Simulation summary

Si3N4 (amorphous, 4.3 NH2 + 4.3 NH per nm²), surface N atom (bonded to 2 Si, and to Si of the adsorbate; 1.0 Å below the adsorbate-free surface's top heavy atom) beside the adsorbed product of the step N-H* + SiMe3(NMe2) → N-SiMe3* + HNMe2, θ = 0.86 nm⁻²; PBEsol ΔSCF on r²SCAN+rVV10 geometries (remark: its lab check passed, but had no case like this; one small patch, and a learned potential made the glass; the surface is metastable, as it has a lower form; the product may have lower forms); core-level N 1s binding energy (from the vacuum level of the adsorbate-free surface, calibrated to one measured line): 400.97 eV; core-level N 1s binding-energy shift (relative to the substrate's own line): -0.20 eV